Relaxed structures from a DFT study of Zn on Si's site near the interface of amorphous SiO2 on amorphous InGaZnO4

They can include metastable forms and reference structures, such as a clean host or a free molecule. Learned potentials proposed many of the starting structures, and made any amorphous part.

A periodic cell (Ga20In20O150Si34Zn21, net moment 2 μB), relaxed in HSE06:
245
Lattice="11 0 0 0 11 0 0 0 26.3236" pbc="T T T"
O 6.866 4.54 0.01
Si 9.279 10.061 0.1
O 4.711 10.307 0.057
O 7.591 9.959 0.189
O 9.729 0.54 0.359
O 6.688 1.889 0.367
O 4.623 3.767 0.537
O 1.556 7.478 0.515
Zn 8.82 2.137 0.581
Zn 0.451 5.796 0.59
Ga 6.242 0.159 0.696
O 2.154 2.491 0.706
O 2.068 10.432 0.792
In 5.396 5.791 0.93
O 9.551 6.029 1.025
O 6.69 7.417 1.114
O 9.983 9.052 1.18
In 8.652 7.58 1.919
Ga 0.928 8.733 1.901
Zn 2.989 3.874 1.968
In 1.885 1.009 2.179
O 9.046 3.218 2.157
O 1.059 4.735 2.19
O 6.045 10.812 2.461
O 4.309 5.413 2.67
Zn 4.601 9.408 2.675
Ga 10.681 3.619 2.844
O 2.696 8.477 2.814
O 10.96 7.494 3.084
O 0.727 10.26 3.124
O 5.993 2.868 3.159
O 0.428 2.013 3.288
O 3.497 10.95 3.291
O 3.119 2.526 3.409
Zn 7.856 2.521 3.477
Zn 3.656 7.013 3.728
O 8.179 8.579 3.663
Ga 5.555 4.53 3.791
Zn 7.399 10.323 3.831
O 7.01 5.65 3.909
Zn 0.799 5.916 3.917
In 5.016 1.23 3.965
Ga 2.241 9.873 4.135
O 8.564 0.85 4.23
O 5.136 8.237 4.19
O 10.339 4.543 4.466
In 10.649 0.626 4.641
Zn 6.838 7.44 4.827
In 9.981 8.205 4.784
O 2.427 6.169 4.945
Ga 2.543 2.223 5.152
O 6.137 10.915 5.221
O 1.75 0.562 5.373
O 4.757 4.595 5.445
In 8.412 4.983 5.354
O 7.325 3.193 5.539
O 2.677 9.036 5.667
O 8.62 6.988 5.824
O 10.568 9.868 5.753
O 4.253 1.918 5.857
Zn 5.013 9.364 5.899
O 1.83 3.615 6.139
O 0.234 7.03 6.085
In 7.961 1.27 6.32
O 10.145 1.861 6.304
Zn 10.866 3.672 6.297
Ga 3.138 4.961 6.287
Ga 1.959 7.542 6.482
Ga 5.638 3.523 6.706
O 6.203 7.98 6.842
In 1.986 10.497 7.246
O 9.452 4.811 7.257
O 3.199 6.446 7.401
O 8.143 10.518 7.441
O 6.137 1.842 7.507
Ga 10.031 6.652 7.473
O 4.231 10.156 7.531
Ga 4.499 0.974 7.579
Zn 10.026 9.853 7.624
O 6.522 4.928 7.651
Ga 7.503 8.816 7.843
O 3.946 3.909 7.905
Zn 5.294 6.669 8.035
O 2.742 1.298 8.091
O 1.616 8.612 8.103
O 9.214 8.139 8.24
Zn 10.392 1.694 8.346
O 8.498 2.275 8.361
O 0.311 10.981 8.508
Ga 2.432 3 8.604
Ga 7.944 4.078 8.557
O 0.397 6.164 8.731
O 0.592 3.274 8.784
Ga 6.872 1.466 9.25
In 2.25 7.048 9.4
O 5.094 0.701 9.546
O 4.337 7.673 9.488
O 6.842 9.065 9.549
Ga 10.776 4.72 9.649
In 4.766 9.634 9.717
Zn 4.901 4.282 9.819
O 6.618 3.268 9.863
O 8.931 4.921 9.883
Zn 0.984 9.868 10.125
O 3.172 3.037 10.347
O 3.396 5.629 10.529
O 6.188 5.969 10.511
O 7.706 0.673 10.664
In 8.374 9.664 10.794
O 2.898 10.343 10.821
O 10.314 10.391 11.015
In 3.681 1.236 11.147
O 1.386 8.116 11.089
Ga 7.872 5.784 11.22
O 0.487 5.028 11.331
Ga 4.74 6.781 11.321
O 9.693 2.5 11.421
Zn 2.335 4.355 11.543
O 8.938 7.23 11.64
In 7.605 2.567 11.698
Ga 10.532 0.966 11.982
O 4.737 8.638 11.976
O 1.259 1.627 12.119
O 5.531 2.019 12.094
In 0.152 6.957 12.373
Zn 10.316 3.955 12.558
O 7.718 4.503 12.555
In 2.7 8.973 12.748
O 7.532 9.508 12.678
O 4.561 6.084 13.051
O 3.568 1.115 13.337
O 2.118 6.947 13.43
Zn 8.463 7.925 13.433
O 2.634 4.3 13.453
Ga 5.73 9.18 13.496
O 9.917 0.131 13.616
Zn 7.868 0.163 13.628
Si 5.154 1.47 13.587
O 10.206 5.569 13.679
O 10.315 8.434 13.677
O 5.902 0.046 13.831
O 7.982 2.059 13.801
O 0.155 2.727 13.807
O 1.341 10.086 13.812
Si 3.215 5.796 13.883
In 2.131 2.353 14.16
Si 10.821 9.869 14.202
O 6.732 7.877 14.418
In 6.929 3.861 14.477
O 4.095 9.165 14.554
O 5.33 2.598 14.686
Zn 9.62 2.329 14.846
Si 9.694 5.454 15.209
O 8.894 4.068 15.424
O 6.291 5.44 15.516
O 3.424 5.767 15.496
O 8.657 6.692 15.496
Si 7.016 6.83 15.636
O 10.393 9.918 15.808
O 1.95 2.05 16.131
Si 4.081 9.681 16.098
O 10.984 5.554 16.163
O 5.439 10.527 16.372
O 10.021 1.374 16.481
O 2.8 10.579 16.464
O 7.968 10.867 16.665
Si 9.567 10.794 16.855
O 4.379 3.756 17.002
Si 3.617 5.174 16.98
O 6.629 7.522 17.04
Si 2.452 0.987 17.2
O 4.156 8.472 17.157
Si 6.503 0.211 17.339
O 6.279 1.814 17.385
O 2.125 4.995 17.619
Si 0.577 5.45 17.643
Si 4.929 2.569 17.926
Si 5.249 7.534 17.886
O 3.771 1.453 18.031
O 4.508 6.11 17.968
O 1.313 0.743 18.318
O 0.482 6.932 18.31
O 9.991 10.535 18.372
O 10.657 4.419 18.495
O 6.426 10.616 18.837
Si 10.971 0.582 19.164
O 10.122 1.95 19.303
O 5.736 8.105 19.331
O 5.336 3.137 19.384
O 2.539 8.044 19.625
Si 1.087 7.331 19.742
Si 10.386 3.47 19.767
Si 5.819 9.613 19.945
O 4.276 9.918 20.347
O 3.131 4.046 20.469
O 0.13 8.366 20.534
O 0.316 0 20.611
O 1.257 5.972 20.586
O 0.689 3.427 20.71
Si 4.709 3.844 20.673
O 9.133 4.005 20.658
O 5.319 5.327 20.89
Si 3.297 8.752 20.875
Si 1.756 4.544 21.118
O 6.664 9.761 21.298
Si 0.609 9.645 21.42
O 4.037 7.589 21.728
O 2.173 9.467 21.782
O 4.971 2.948 21.987
Si 5.015 6.363 22.087
Si 8.819 3.921 22.242
O 7.541 2.985 22.509
O 6.446 6.96 22.473
O 1.891 4.711 22.709
O 8.877 8.004 22.82
O 10.837 9.729 22.809
Si 6.747 10.347 22.817
O 6.075 0.811 22.933
O 8.52 5.383 22.902
Si 6.109 2.41 22.993
O 10.146 3.409 23.001
O 8.339 10.569 23.083
Si 7.855 6.83 23.201
O 4.358 5.511 23.323
Si 9.406 9.417 23.429
Si 2.91 5.03 23.903
O 6.101 9.355 23.888
O 5.773 2.922 24.493
Si 10.545 3.443 24.573
O 2.381 6.315 24.747
O 0.706 2.352 24.824
O 2.953 3.658 24.768
O 7.613 6.854 24.812
O 9.612 9.336 25.015
O 2.945 0.896 25.098
O 2.822 9.063 25.072
O 10.874 4.93 25.173
O 9.112 3.179 25.32
Si 2.219 2.344 25.416
In 6.228 8.404 25.644
In 8.7 5.25 25.695
Si 2.76 7.561 25.715
Si 3.122 10.461 25.885
Si 5.928 3.219 26.074
O 4.317 7.278 26.193

A periodic cell (Ga40In40O300Si69Zn41, charge +2, net moment 2 μB), relaxed in HSE06:
490
Lattice="11 11 0 -11 11 0 0 0 26.3236" pbc="T T T"
O -4.118 4.538 0.006
O -4.124 15.562 0.045
Si -1.705 10.073 0.095
Si 9.296 10.071 0.087
O -6.281 10.311 0.068
O 4.728 10.316 0.058
O -3.393 9.963 0.212
O 7.605 9.972 0.182
O -1.251 11.551 0.345
O 9.756 11.542 0.374
O -4.295 12.909 0.403
O 6.71 12.891 0.402
Zn -2.145 2.144 0.518
Zn 0.464 5.808 0.538
O 1.572 7.494 0.534
O 1.556 18.496 0.512
Zn -2.153 13.152 0.559
O -6.371 14.79 0.561
O 4.651 14.755 0.561
Zn 0.443 16.819 0.584
O 2.154 2.503 0.692
Ga -4.743 11.172 0.687
Ga 6.255 11.155 0.718
O 2.174 13.49 0.742
O -8.916 10.436 0.792
O 2.101 10.425 0.844
In -5.596 5.785 0.924
In 5.394 5.825 0.924
O -1.436 6.049 0.983
O -1.46 17.059 1.013
O -4.327 7.429 1.117
O 6.665 7.47 1.11
O -0.992 9.08 1.19
O -1.014 20.058 1.174
Zn 3.021 3.876 1.942
In -2.348 7.597 1.858
Ga 0.941 8.751 1.905
In -2.376 18.606 1.895
Ga 0.93 19.757 1.876
Zn 3.011 14.874 1.972
O -1.92 3.249 2.097
O -1.89 14.232 2.134
O 1.077 4.755 2.16
In -9.098 12.021 2.166
In 1.927 12.008 2.213
O 1.089 15.747 2.182
O -4.954 10.824 2.457
O 6.045 10.806 2.494
Zn -6.405 9.418 2.627
O 4.333 5.45 2.686
Zn 4.62 9.402 2.737
O 4.325 16.405 2.689
Ga -0.289 3.63 2.81
O -8.285 8.489 2.805
Ga -0.272 14.622 2.849
O 2.729 8.481 2.858
O -0.021 7.525 3.103
O -10.259 10.273 3.112
O -5 13.898 3.146
O -0.009 18.512 3.078
O 0.739 10.258 3.187
O 6.029 13.851 3.236
O 0.433 2.021 3.262
O -7.48 10.958 3.311
O 0.505 13.038 3.35
Zn 7.883 13.465 3.325
O 3.507 10.949 3.387
O -7.867 13.537 3.396
O 3.177 13.532 3.448
Zn -3.132 13.579 3.414
O -2.838 8.555 3.618
O 8.176 8.572 3.672
Zn -3.539 10.333 3.744
Zn 3.668 18.027 3.708
Zn 0.834 5.933 3.841
Zn 3.679 7.009 3.777
Zn 7.425 10.322 3.849
Ga 5.548 15.516 3.82
Ga -5.422 15.557 3.794
O -3.995 5.625 3.908
In -5.943 12.237 3.945
O -3.963 16.669 3.933
Zn 0.829 16.934 3.867
In 5.043 12.218 4.028
Ga -8.751 9.875 4.12
O -2.427 11.893 4.13
O -5.855 8.26 4.182
Ga 2.255 9.839 4.177
O 8.558 11.884 4.212
O 5.142 8.254 4.303
O -0.629 4.547 4.451
O -0.618 15.567 4.463
In -0.345 0.645 4.617
In -0.362 11.632 4.633
Zn -4.153 7.434 4.778
In -1.06 8.217 4.774
In -1.002 19.197 4.764
Zn 6.866 7.433 4.872
O 2.434 17.183 4.936
O 2.401 6.175 4.955
Ga -8.408 13.208 5.14
O -4.74 10.934 5.218
Ga 2.532 13.196 5.155
In -2.559 4.954 5.295
O 6.199 10.931 5.29
O -9.251 11.573 5.36
In -2.551 15.98 5.368
O 1.705 11.565 5.466
O -3.654 14.216 5.502
O -6.226 15.62 5.453
O 4.764 15.588 5.499
O -8.347 9.044 5.671
O 7.29 14.232 5.695
O -0.503 20.893 5.71
O -2.408 6.956 5.815
O 2.574 9.043 5.755
Zn -5.938 9.404 5.84
O -0.874 9.964 5.769
O -6.705 12.877 5.841
O -2.342 17.986 5.845
O 4.236 12.894 5.922
Zn 5.11 9.338 6.002
O 0.158 7.128 6.132
O 0.255 18.074 6.12
O 1.87 3.572 6.176
In -3.083 12.236 6.207
O 1.864 14.593 6.179
Ga 3.117 15.971 6.24
O -0.869 1.89 6.27
Zn -0.104 3.678 6.274
Ga 3.145 4.969 6.287
In 7.953 12.277 6.325
O -0.927 12.904 6.252
Zn -0.115 14.7 6.283
Ga 1.885 7.526 6.527
Ga 1.969 18.561 6.509
Ga -5.32 14.544 6.692
O -4.79 8.022 6.825
Ga 5.651 14.522 6.763
O 6.285 7.965 6.969
In -8.936 10.524 7.216
O -1.584 4.808 7.251
In 2.033 10.5 7.324
O -1.501 15.812 7.272
O 3.2 17.422 7.399
O 2.964 6.367 7.452
Ga -1.048 6.674 7.482
O -6.714 10.152 7.481
O 8.172 10.573 7.522
O -4.772 12.898 7.474
Ga -0.969 17.659 7.468
O 4.279 10.155 7.585
Ga -6.376 11.976 7.616
Ga 4.522 11.972 7.606
O 6.128 12.839 7.626
Zn -0.938 20.88 7.593
Zn -1.057 9.919 7.701
O -4.385 15.901 7.683
O -4.56 4.916 7.834
O -3.064 10.709 7.78
Zn -5.776 6.739 7.939
Ga -3.575 8.876 7.896
Ga 7.576 8.868 7.904
O -7.005 14.885 7.871
O 3.967 14.884 8.038
O -8.149 12.259 8.121
O -1.869 8.193 8.244
O 1.608 8.647 8.236
Zn -0.552 12.72 8.226
O 1.7 19.641 8.176
Zn -0.572 1.685 8.291
O 2.816 12.266 8.291
O -1.724 19.166 8.264
Zn 5.733 6.616 8.384
O -10.62 11.002 8.423
O 8.534 13.23 8.386
Ga 2.451 2.974 8.508
Ga -2.988 4.038 8.52
O 0.308 11.017 8.462
O -2.41 13.227 8.485
Ga 2.42 14.021 8.642
Ga -3.06 14.972 8.632
O 0.618 3.284 8.725
O 0.581 14.303 8.699
O 0.3 6.22 8.775
O 0.413 17.186 8.76
Ga -3.869 12.126 9.138
Ga 6.922 12.467 9.345
In 2.297 6.946 9.393
In 2.262 17.998 9.433
O -6.665 7.623 9.501
O 4.38 7.609 9.482
O -5.679 11.602 9.479
Ga -0.185 4.704 9.643
O -4.243 8.918 9.607
O 6.915 9.076 9.625
Zn 5.164 15.402 9.629
Ga -0.21 15.714 9.619
In -6.275 9.622 9.656
O 5.15 11.647 9.734
In 4.816 9.557 9.766
Zn -6.136 15.053 9.76
O -2.032 4.863 9.891
O -4.376 14.184 9.865
O 6.748 14.253 9.943
O -2.046 15.894 9.895
Zn 0.945 9.613 10.01
Zn 1.017 20.727 9.983
O -7.801 13.96 10.266
O -4.719 17.066 10.432
O 3.482 5.523 10.502
O 2.777 13.931 10.483
O -4.833 5.902 10.611
O 3.364 16.597 10.64
O -0.829 10.059 10.74
O -8.039 10.233 10.781
O 2.842 10.199 10.787
O -3.119 11.545 10.836
O 7.736 11.714 10.81
In -2.673 9.091 10.889
In 8.435 9.719 10.866
In 3.469 12.12 10.915
O -0.604 21.374 10.865
O 1.447 7.969 11.1
O 1.406 19.058 11.127
Ga -3.104 5.707 11.176
Ga -3.085 16.813 11.18
O 0.575 4.963 11.313
Ga -6.295 6.743 11.317
Ga 4.762 6.686 11.329
In -7.602 12.184 11.256
O -1.118 2.476 11.434
O 0.397 15.944 11.366
Zn 2.426 4.246 11.522
Ga -1.333 11.618 11.536
O -1.331 13.428 11.5
O -2.119 7.168 11.63
Zn 2.268 15.357 11.645
In -3.603 13.513 11.689
O -2.008 18.186 11.718
In 7.863 13.607 11.771
Ga -0.267 0.895 11.894
O 4.766 8.551 11.979
O 1.409 1.631 12.069
O -6.301 8.448 12.101
O -5.609 12.927 12.085
In 0.278 6.838 12.416
O 5.832 13.574 12.393
In 0.151 17.9 12.363
O 0.983 12.531 12.467
Zn -1.105 15.03 12.473
O -3.214 15.477 12.505
Zn -0.374 3.824 12.62
O -3.233 4.56 12.599
In 2.702 8.906 12.729
In -8.292 8.981 12.771
O -3.494 9.327 12.797
O 7.593 9.507 12.753
O 4.589 5.85 13.006
O 3.601 12.328 13.04
O 4.61 16.764 13.148
O -1.215 10.987 13.343
O 2.208 6.861 13.437
O 9.977 11.033 13.418
O -7.469 11.933 13.426
O 2.208 17.925 13.437
O 2.534 4.179 13.45
O -0.673 8.332 13.531
Ga 5.752 9.213 13.457
Si 5.171 12.544 13.453
O 0.779 13.029 13.528
Zn -2.496 18.928 13.51
Zn -2.519 7.763 13.579
Ga -5.267 9.052 13.584
O 5.94 11.153 13.594
Si -5.91 12.365 13.6
O 2.518 15.3 13.611
O -0.723 5.473 13.667
O 1.275 10.052 13.658
Zn 7.971 11.175 13.714
O -0.684 16.424 13.723
O -0.599 19.362 13.687
O -9.631 10.094 13.83
O -5.102 10.963 13.808
Zn -3.174 11.067 13.78
O -3.075 13.05 13.782
In 6.078 15.301 13.786
Si 3.231 5.637 13.872
Si -0.25 9.81 14.045
O 8.24 13.064 14.019
Si 3.19 16.777 13.985
In 1.942 2.14 14.114
O -0.122 2.669 14.158
Si -0.166 20.843 14.173
O 6.67 7.897 14.418
In -4.197 14.873 14.432
O -4.352 7.628 14.459
O 4.084 9.282 14.468
O -6.901 9.092 14.616
O -5.695 13.53 14.658
O 5.053 13.551 14.743
In 2.987 13.671 14.779
Si -1.509 2.509 14.986
Si -1.188 5.401 15.214
Zn -1.766 13.283 15.178
Si -1.327 16.441 15.212
O -2.321 6.568 15.438
O -2.211 15.108 15.394
O -2.362 17.706 15.364
O -4.604 5.175 15.546
O 3.462 5.641 15.47
O -4.73 16.457 15.486
O -1.877 3.984 15.553
O -0.759 9.804 15.602
O 3.463 16.726 15.579
Si -4.009 17.847 15.613
Si -3.964 6.614 15.678
O -0.707 20.962 15.71
Si 4.061 9.722 16.044
O 0.088 5.65 16.143
O -8.905 12.993 16.085
O -1.247 1.501 16.211
Si -6.891 9.629 16.16
O 5.371 10.647 16.249
O -0.084 16.544 16.211
O -0.826 12.306 16.334
O 1.914 13.045 16.266
O -5.553 10.513 16.371
O 2.756 10.571 16.459
O -3.028 10.849 16.511
O 7.875 10.8 16.506
O -8.184 10.485 16.574
Si -1.377 10.856 16.674
Si 9.489 10.978 16.672
Si 3.652 5.115 16.983
O 6.668 7.492 17.048
O -6.534 14.731 17.044
O 4.243 14.692 17.019
O -4.307 7.266 17.103
O 4.223 8.489 17.055
Si 3.574 16.168 17.105
O -6.724 8.389 17.179
Si -8.5 11.957 17.215
Si -4.43 11.172 17.299
Si 6.484 11.221 17.251
Si 2.424 11.925 17.305
O -4.673 12.776 17.396
O 6.258 12.827 17.37
O 2.161 4.94 17.618
Si 0.643 5.489 17.64
O 2.063 16.016 17.655
Si 0.5 16.446 17.7
O 4.501 6.131 17.928
Si -5.674 7.443 17.949
Si 5.26 7.542 17.859
Si -6.016 13.524 17.965
Si 4.918 13.537 17.96
O -7.183 12.418 18.059
O 3.786 12.391 18.068
O 4.513 17.047 18.069
O -1.002 10.497 18.207
O 9.934 10.724 18.188
O 0.603 6.976 18.286
O -9.683 11.816 18.303
O 0.415 17.926 18.348
O 1.329 11.682 18.436
O -0.347 4.519 18.481
O -0.397 15.387 18.515
O 6.407 10.593 18.734
O -4.481 10.538 18.787
Si -0.075 0.661 19.07
Si -0.117 11.514 19.115
O -0.887 2.045 19.246
O 5.709 8.125 19.306
O -0.92 12.909 19.283
O -5.168 8.05 19.363
O -5.607 14.102 19.422
O 5.317 14.171 19.382
O 2.602 8.133 19.606
O 2.516 19.008 19.613
Si -0.635 3.55 19.739
Si 1.193 7.343 19.73
Si -0.647 14.411 19.778
Si 1.057 18.316 19.77
Si -5.13 9.59 19.92
Si 5.839 9.639 19.904
O -6.696 9.883 20.236
O 4.321 9.99 20.355
O 3.128 3.878 20.476
O 1.456 5.969 20.515
O -10.807 10.998 20.506
O 3.105 15.028 20.466
O -1.892 4.07 20.639
O 0.19 8.282 20.578
O 0.126 10.908 20.579
O 1.226 16.945 20.597
O 0.114 19.36 20.553
O 0.649 3.493 20.701
O 0.672 14.389 20.702
Si -6.284 14.819 20.684
Si 4.686 14.865 20.685
O -1.882 14.968 20.679
Si -7.715 8.78 20.822
O 5.206 5.355 20.859
Si 3.324 8.838 20.879
O 5.267 16.359 20.884
Si 1.799 4.519 21.096
Si 1.726 15.513 21.125
O 6.718 9.792 21.239
O -4.345 9.791 21.3
Si 0.588 9.621 21.412
Si 0.579 20.697 21.358
O -6.992 7.638 21.728
O 4.051 7.671 21.747
O -8.836 9.575 21.667
O 2.173 9.571 21.738
O -5.98 13.991 22.031
O 4.971 13.976 21.997
Si -6.022 6.4 22.084
Si 4.995 6.403 22.067
Si -2.19 3.944 22.223
Si -2.161 14.925 22.269
O 6.466 6.939 22.408
O -4.581 6.975 22.468
O 7.544 13.993 22.493
O -3.422 13.988 22.582
O 1.916 4.72 22.689
O 1.881 15.677 22.717
O -2.143 8.004 22.821
O -0.143 9.679 22.828
Si -4.24 10.363 22.822
Si 6.762 10.357 22.773
O -2.117 19.023 22.819
O -0.155 20.775 22.773
O -2.508 5.387 22.928
O 6.075 11.816 22.894
O -2.453 16.399 22.916
O -0.851 3.434 22.965
O -4.908 11.826 22.964
Si -4.863 13.424 23.035
Si 6.116 13.413 22.984
O -0.817 14.431 23.011
O -2.645 10.57 23.084
O 8.344 10.588 23.077
Si -3.175 6.841 23.2
Si -3.144 17.845 23.178
O 4.358 5.571 23.331
O 4.33 16.538 23.318
Si -1.59 9.407 23.43
Si 9.422 9.442 23.409
O 6.107 9.353 23.832
Si 2.916 5.055 23.894
O -4.889 9.37 23.892
Si 2.893 16.037 23.906
Si -0.442 3.456 24.53
O -5.219 13.931 24.534
O 5.792 13.897 24.502
Si -0.442 14.465 24.585
O 2.36 17.329 24.74
O 0.721 2.37 24.793
O 2.966 3.682 24.768
O 2.362 6.327 24.752
O -3.415 6.865 24.814
O 2.956 14.679 24.802
O -3.415 17.869 24.79
O 0.71 13.372 24.869
O -1.395 9.323 25.021
O -1.363 20.363 24.998
O -0.123 4.941 25.142
O -8.165 9.072 25.069
O 2.814 9.085 25.086
O -8.042 11.908 25.097
O 2.943 11.907 25.134
O -0.12 15.952 25.184
O -1.879 3.188 25.274
O -1.887 14.208 25.312
Si 2.229 2.361 25.399
Si 2.225 13.36 25.446
In -4.784 8.411 25.639
In 6.219 8.43 25.607
In -2.296 5.258 25.652
Si 2.759 7.575 25.711
In -2.304 16.278 25.674
Si 2.758 18.567 25.707
Si -7.868 10.471 25.877
Si 3.133 10.47 25.906
Si -5.059 14.239 26.107
Si 5.95 14.211 26.078
O -6.69 7.27 26.195
O 4.318 7.292 26.173
